Pb3SnSe4 (P4/mmm, No. 123) (under uniaxial strain of +0.8% in the [110] direction) was studied in GFN1-xTB (tight binding), where its energy difference ΔE with respect to the unstrained lattice equals 1.423 meV atom⁻¹ and its uniaxial normal stress (compression negative) equals 2.247 GPa.

Within r2SCAN meta-GGA, In2AlSb3 (P3m1, No. 156) is found to have a calculated minimum direct band gap of 0.542 eV.

Within DFT (PBE), PbCdSeTe (R3m, No. 160) ((0001) biaxial strain, ε = -0.5%) is found to have a cell volume per atom of 28.9 A^3/atom.

Within DFT (PBE), Mg3CdZn2O6 (P3m1, No. 156) (under uniaxial strain of -0.5% in the [11-20] direction) is found to have a mean transverse normal strain of 0.169 %.

Within HSE06@PBE, an isolated sheet of PtTe2 (biaxial strain ε∥ = +4%) is found to have an E_vac − E_VBM of 5.03 eV.

Within SevenNet-l3i5 (machine-learned potential), MgYLuGe2 (Cmmm, No. 65) is found to have a min. optical phonon freq. at Γ (imag. as negative) of 61.49 cm-1.

SnGe9 (Imm2, No. 44) (+1.6% strain along [001], no Poisson relaxation) was studied in DFT (PBEsol), where its average distance from each atom to its closest neighbor equals 2.484 Å, its minimum distance from Ge to its nearest neighbors equals 2.467 Å and its longest Ge bond length in the first coordination shell equals 2.642 Å.

Within DFT (PBEsol), eldfellite (NaFeS2O8) is found to have a mean bond length between the Na site and its 2 nearest neighbours of 2.381 Å.

Within DFT (PBEsol), Cu2NiPbS4 (I-4, No. 82) (under uniaxial strain of +0.8% in the [001] direction) is found to have a calculated band gap of 0.00 eV.

Ta3WS8 (Imm2, No. 44) was studied in DFT-LDA, where its cell volume per atom equals 17.3 A^3/atom.

Within PBE+rVV10L, Mn2FePt (P4/mmm) is found to have a magnetization M of 1.76 Bohr magnetons per atom.

Within DFT (PBEsol), CaCuNiP2 (I-4m2) is found to have a DOS near EF (about ±0.2 eV) of 0.253 states/eV per atom.

HfNb2CN2 (P3m1, No. 156) (+3% biaxial strain parallel to (0001), zero out-of-plane strain) was studied in DFT (PBE), where its DOS near EF (about ±0.2 eV) equals 0.410 states/eV per atom.

Within rev-vdW-DF2, MoSSe (P63mc, No. 186) is found to have a min. optical phonon freq. at Γ (imag. as negative) of 28.31 cm-1.

CoPd (P3m1, No. 156) ((11-20) biaxial strain, ε = -1%) was studied in SevenNet-0 (machine-learned potential), where its energy difference ΔE with respect to the unstrained lattice equals 2.009 meV atom⁻¹ and its average in-plane stress (tensile positive) equals -2.378 GPa.

Within DFT (PBE), ZnGeCl6 (R-3, No. 148) (using the ZnSnCl6 cell parameters) is found to have an effective mass of electrons of 0.58 m_0.

InGaAl2O6 (R3, No. 146) (at 7.5 gigapascals) was studied in DFT (PBEsol), where its ε(0) equals 11.6.

Within PBEsol+SOC, TaVMoSi6 (P2, No. 3) (at 6 gigapascals) is found to have a DOS near EF (about ±0.2 eV) of 0.402 states/eV per atom.

Within DFT (PBE), CuGaAsBr (I212121, No. 24) (under uniaxial strain of -2.25% in the [100] direction) (remark: doubtful: the gap is so narrow that the bands may be crossed or inverted) is found to have a calculated band gap of 0.04 eV.

ZrTi3Si8 (Pmm2, No. 25) was studied in MACE-MPA-0 (machine-learned potential), where its cell volume per atom equals 14.9 A^3/atom.

GaLu3O6 (R3, No. 146) was studied in DFT (PBEsol), where its effective mass of electrons equals 0.37 m_0.

Within DFT (PBE), NaBaHfBiO6 (F-43m, No. 216) (remark: doubtful) is found to have an effective mass of electrons of 0.35 m_0.

PbF2 (P212121) (on the lattice of SnF2) was studied in DFT (PBE), where its effective mass of electrons equals 0.72 m_0.

Within DFT-LDA, an isolated sheet of As (biaxial strain ε∥ = +2%) is found to have an average distance from each atom to its closest neighbor of 2.446 Å, a thickness t measured between outermost atomic centres of 2.390 Å, a minimum distance from As to its nearest neighbors of 2.446 Å and a longest As bond length in the first coordination shell of 2.517 Å.

Be3CS (P3m1, No. 156) was studied in PBE+D3(BJ), where its a equals 3.123 Å, its c-axis lattice parameter equals 6.008 Å, its density ρ equals 2.328 g/cm³, its average distance from each atom to its closest neighbor equals 1.902 Å, its minimum distance from Be to its nearest neighbors equals 1.858 Å and its longest Be bond length in the first coordination shell equals 2.393 Å.

Within DFT (PBEsol), CsMnCl3 (R-3m) (remark: not the ground state) is found to have a magnetization M of 1.00 Bohr magnetons per atom.

Bi3Te2Se (P3m1, No. 156) was studied in PET-OMat-S+D3(BJ) (machine-learned potential), where its cell volume per atom equals 32.4 A^3/atom.

HfZrCN (Cm, No. 8) (+1.6% strain along [100], no Poisson relaxation) was studied in PET-OMAD-S (machine-learned potential), where its energy difference ΔE with respect to the unstrained lattice equals 3.881 meV atom⁻¹ and its uniaxial normal stress (compression negative) equals 6.415 GPa.

TiWRu2 (P4/mmm, No. 123) was studied in r2SCAN meta-GGA, where its cell volume per atom equals 14.5 A^3/atom.

Within r2SCAN meta-GGA, TaVWN3 (Amm2, No. 38) is found to have a ΔEf of -0.97 eV per atom.

Within rev-vdW-DF2, CsGeBrI2 (P4/mmm) is found to have a ΔEf of -1.23 eV per atom.

Within DFT (PBEsol), TlBi (Pm-3m, No. 221) (at 0.5 gigapascals) is found to have an a of 3.872 Å, a density ρ of 11.83 g/cm³, an average distance from each atom to its closest neighbor of 3.353 Å, a minimum distance from Bi to its nearest neighbors of 3.353 Å, a longest Bi bond length in the first coordination shell of 3.353 Å and a relative volume change of -1.032 %. In experiments on TlBi (CsCl type (B2), Pm-3m) at ambient pressure, a = 3.99 Å.